Simulation summary

Calculations on a single Ni atom adsorbed at the B step edge (triangular microfacet) of Rh(111) with RPBE (remark: the same calculation in r2SCAN+rVV10 missed its lab check on barriers) yield a hopping barrier on the upper terrace of 0.158 eV, a hopping barrier along the step's foot of 0.460 eV, a barrier for descending the step by a hop, from its upper edge of 0.481 eV, a Ehrlich-Schwoebel barrier by a hop (descent saddle less terrace saddle) of 0.342 eV, a barrier for descending the step by exchange, from its upper edge of 0.480 eV and a Ehrlich-Schwoebel barrier by exchange (descent saddle less terrace saddle) of 0.341 eV.
With r²SCAN+rVV10, we obtain for a single Bi adatom at a close-packed step of Ir(100) (remark: this method missed its lab check on barriers) a hopping barrier on the upper terrace of 0.957 eV, a hopping barrier along the step's foot of 0.549 eV, a barrier for descending the step by a hop, from its upper edge of 1.282 eV and a Ehrlich-Schwoebel barrier by a hop (descent saddle less terrace saddle) of 0.326 eV.
Calculations on a single Au adatom at an A step (with a square microfacet) of Zn(0001) with PBEsol (remark: the same calculation in r2SCAN+rVV10 missed its lab check on barriers) yield a hopping barrier on the upper terrace of 0.070 eV, a hopping barrier along the step's foot of 0.348 eV, a barrier for descending the step by a hop, from its upper edge of 0.052 eV and a Ehrlich-Schwoebel barrier by a hop (descent saddle less terrace saddle) of -0.137 eV.
With r²SCAN+rVV10, we obtain for a single Bi adatom at an A step (with a square microfacet) of Ti(0001) (remark: this method missed its lab check on barriers) a hopping barrier on the upper terrace of 0.043 eV, a hopping barrier along the step's foot of 0.217 eV, a barrier for descending the step by a hop, from its upper edge of 1.000 eV, a Ehrlich-Schwoebel barrier by a hop (descent saddle less terrace saddle) of 0.853 eV, a barrier for descending the step by exchange, from its upper edge of 0.206 eV and a Ehrlich-Schwoebel barrier by exchange (descent saddle less terrace saddle) of 0.059 eV.